{"compound": "PtCuAl4", "space_group": "I422", "system": "(100) surface, 12.3 Å film", "method": "MS2", "density of states within about 0.2 eV of the Fermi energy [states/eV per atom]": 0.431}
{"compound": "trigonal TiSSe", "space_group": "P3m1, no. 156", "system": "2D form, 3 monolayers", "method": "optB88-vdW", "density of states within about 0.2 eV of the Fermi energy [states/eV per atom]": 0.232}
{"compound": "anti-ThCr2Si2-type La2BiO2", "system": "(100) surface, 4.1 Å slab", "method": "RPBE+D3", "density of states within about 0.2 eV of the Fermi energy [states/eV per atom]": 0.435}
{"compound": "Sr2AuC", "system": "(001) film, about 10 Å thick", "method": "r²SCAN+D3(BJ)", "density of states within about 0.2 eV of the Fermi energy [states/eV per atom]": 0.865}
{"compound": "tetragonal lanthanum manganese ruthenium silicide LaMnRuSi2", "space_group": "I-4m2, no. 119", "system": "(100) surface, 6.1 Å slab", "method": "PBEsol", "density of states within about 0.2 eV of the Fermi energy [states/eV per atom]": 0.624, "spin polarization near E_F [%]": -0.88, "maximum local spin moment [μ_B]": 3.090}
{"compound": "Nb6AsP5", "space_group": "Imm2", "system": "(010) surface, 5.0 Å film", "method": "PBE", "density of states within about 0.2 eV of the Fermi energy [states/eV per atom]": 0.813}
{"compound": "Ag", "space_group": "Fm-3m", "system": "(111) surface, 16.4 Å film", "method": "PBE", "density of states within about 0.2 eV of the Fermi energy [states/eV per atom]": 0.282}
{"compound": "L10 NiCu", "space_group": "P4/mmm", "system": "(110) surface, 14.0 Å film", "method": "PW91", "remark": "doubtful", "density of states within about 0.2 eV of the Fermi energy [states/eV per atom]": 1.276}